DFT results

| formula | space group | case | functional | remark | result | lab value |
|---|---|---|---|---|---|---|
| LiAlC | R3̄m, #166 | - | r2SCAN+rVV10 | - | D_calc 2.48 g/cc; signed distance to the hull of all other phases (positive above) 8 meV/atom; cohesive energy per atom 4.59 eV/atom | - |
| TlF₃·H₂O | C2/m, #12 | (001) slab | r2SCAN+rVV10 | - | specific surface energy 0.3 J m⁻² | - |
| CaYNiGa₃ | P4̄m2, #115 | - | r2SCAN | - | E_form -0.6 eV/atom | - |
| IrTe2 | P-3m1 | - | r2SCAN+rVV10 | - | formation energy of the most stable exchange antisite pair 3.27 eV | - |
| RbLiGaSbTeO₈ | P4̄, #81 | - | PBEsol | - | average volume per atom 12 A^3/atom | - |
| Cu₂SiSe₃ | Cc, #9 | (021) slab | r2SCAN+rVV10 | may be polar | specific surface energy 0.6 J m⁻² | - |
| W₇Sb₁₆O₄₈Te | P1, #1 | - | r2SCANh | - | D_calc 6.80 g/cc | - |
| CrTe2 | P-3m1 | - | r2SCAN+rVV10 | the magnetic order is undecided | maximum local moment m_max 3.15 Bohr magnetons; magnetization 0.00 T; magnitude of the spin polarization at the Fermi level 0.00 %; energetic preference for ferromagnetism over the lowest-lying alternative ordering -21 meV per magnetic atom | CrTe2 (1T, P-3m1): saturation moment per atom = 1 μB (film, 5 K, approximate, 7 monolayers thick, MBE-grown, XMCD) |
| SnTa3S6 | P63/mcm | - | r2SCAN | - | net magnetization 0.0 μB/atom | - |
| Li₂ZnPtTi₂O₈ | P2₁2₁2₁, #19 | (010) slab | the study of adsorption in HSE06+D4 (starting from r2SCAN's structures) | - | E_ads of H₂O (HSE06+D4) -1.29 eV; E_ads of NH₃ (HSE06+D4) -1.99 eV; HSE06-D4 relative adsorption energy ΔΔE_ads(H₂O − NH₃) 0.69 eV | - |
| Ni(NO₃)₂ | I4₁/a, #88 | - | r2SCAN+U | - | maximum local moment m_max 1.69 Bohr magnetons; magnetization 0.00 T; energetic preference for ferromagnetism over the lowest-lying alternative ordering -5 meV per magnetic atom | - |
| As₂Se₃ | P2₁/c, #14 | carriers: holes | HSE06 with spin-orbit coupling where it matters, averaged at 300 K, over all directions | - | ⟨m_h*⟩ (HSE06) 0.57 mₑ | - |
| SnGeSe₄ | I4̄, #82 | start: r²SCAN | G0W0 from r2SCAN | - | G0W0-corrected r2SCAN minimum direct band gap 2.53 eV; E_g,dir − E_g (G0W0 on r2SCAN) 0.00 eV | - |
| V₆Rh₂₈Cd₇Zn₁₈Si | Cm, #8 | - | r2SCAN | - | D_calc 10.08 g/cc; signed distance to the hull of all other phases (positive above) 24 meV/atom; cohesive energy per atom 4.12 eV/atom; DOS at E_F 0.31 per eV per atom | - |
| K2Nb6P3S6 | P-62m | - | r2SCAN | - | D_calc 4.59 g/cc; signed distance to the hull of all other phases (positive above) 9 meV/atom; cohesive energy per atom 5.33 eV/atom; DOS at E_F 0.17 per eV per atom | - |
| BaReO₄ | Cmcm, #63 | - | r2SCAN | - | E_form -2.3 eV/atom | - |